{"formula": "Sr3O5", "sg": "Immm", "xc": "r2SCAN", "E_form [eV atom⁻¹]": -2.3}